Simulation summary

## LaCuMgS3 [Cmcm]
HSEsol results
theoretical minimum direct energy gap: 2.26 eV
density: 4.78 g cm⁻³
E_hull (compound itself excluded from the hull): 16 meV/atom

## Pb2CrO5 [C2/m]
GGA-PBE results
theoretical minimum direct energy gap: 2.07 eV